With GGA-PBEsol, we obtain for Li2YLuS4 in I-4m2 an energy of formation of -1.89 eV/atom.
With rVV10, we obtain for C24H15F6O8BiS8 in P-1 a lowest optical phonon at the zone centre (negative if imaginary) of -1031 cm⁻¹.
Calculations on Hf2NbSe2Te4 in P3m1 (+4.5% biaxial strain parallel to (0001)) with r2SCAN+D3(BJ) yield a computed band gap of 0.00 eV.
Calculations on ordered Sr0.5Ca0.5MgAg2 in Pmm2 (+1.2% biaxial strain parallel to (010)) with PET-MAD-S 1.6 (machine-learned potential) yield a volume of 25.0 Å³/atom.